Task: estimate the PBE result for Li2TiMoO6 in P4/mmm.
Answer: ρ_calc 3.671 g/cm^3, mean nearest-neighbour (NN) spacing 1.990 Å, unit-cell edge length a 3.852 Å, length of lattice vector c 7.736 Å and avg. NN distance at the Li site (12 neighbors) 2.675 Å